A neutral Na vacancy in CsNa2Bi (space group R-3m) (32-atom cell) was studied in HSE, where its computed widest gap near the Fermi level equals 0.321 eV and its computed gap between filled and empty levels equals 0.000 eV.
monoclinic Y$_3$LuSc$_4$In$_2$N$_{10}$ (space group C2, monoclinic) was studied in GGA-PBEsol, where its energy of formation equals -1.52 eV/atom.
hexagonal La$_2$PdCuGe$_2$ (space group P$\bar{6}$m2, hexagonal) was studied in HSE, where its density of states within about 0.2 eV of the Fermi level equals 0.320 states/eV per atom.
A (0001)-oriented surface of rhombohedral MgCu$_2$Zn$_4$ (space group R$\bar{3}$m, rhombohedral) (d$_{slab}$ = 12.4 Å) was studied in HISS (remark: doubtful: it includes the strain energy of another functional's geometry), where its surface energy equals 1.20 J/m2.
BaCaPtAl (space group R3m) was studied in r²SCAN, where its lattice constant a equals 4.366 Å and its lattice constant c equals 24.54 Å.
Within r²SCAN, orthorhombic BeCdSe$_2$ (space group Pmc2$_1$, orthorhombic) is found to have a mean electron mass of 0.17 m_e.
Within GGA-PBEsol, the point defect $\mathrm{Cd_{In}}$ in hexagonal Hf$_6$PdIn$_2$ (space group P$\bar{6}$2m, hexagonal) (1/6 substitution) is found to have a density of states within about 0.4 eV of the Fermi level of 0.989 states/eV per atom.
A (110)-oriented surface of cubic MgIrAgIn (space group F$\bar{4}$3m, cubic) (d$_{slab}$ = 6.8 Å) was studied in r²SCAN, where its surface energy equals 1.11 J/m2.
Within r2SCAN+D3(BJ)-ATM, the neutral point defect $\mathrm{Nb_{Ta}}$ (site 1 of 2) in orthorhombic Ta$_2$NbVO$_{10}$ (space group Amm2, orthorhombic) (28-atom cell, chemical potentials of the pure elements) is found to have a defect formation energy of 0.63 eV.
The neutral point defect $\mathrm{Sn_{i}}$ in trigonal HfSn$_3$S$_6$Se$_2$ (space group P3m1, trigonal) (cell size N$_{atoms}$ = 36) was studied in DFT-LDA (remark: doubtful), where its net spin moment of the cell equals 0.000 μB.
A neutral Mg vacancy in Ca5Mg (space group P4/mmm) (24-atom cell) was studied in r²SCAN, where its density of states within about 0.4 eV of the Fermi level equals 1.038 states/eV per atom.
A neutral Ni vacancy in Cs2Pt2NiSe4 (space group Fmmm) (36-atom cell) was studied in DD-RSH-CAM, where its computed widest gap near the Fermi level equals 1.091 eV, its computed gap between filled and empty levels equals 0.920 eV, its net spin moment of the cell equals 2 μB and its largest spin moment on one atom equals 0.280 μB.